DFT results

BeCdSn2As4 [I-4] | r2SCAN and r2SCAN+rVV10 | highest polar longitudinal optical phonon frequency: 488 1/cm
Ba2CoO4 [P21/c, monoclinic] | r2SCAN+U and HSE06 | highest polar longitudinal optical phonon frequency: 737 1/cm
CaLaFeSnO6 [Pc] | r2SCAN+U and HSE06 | highest polar longitudinal optical phonon frequency: 693 1/cm
KLuS2 [R-3m, rhombohedral] | DFT-r2SCAN | highest polar longitudinal optical phonon frequency: 303 1/cm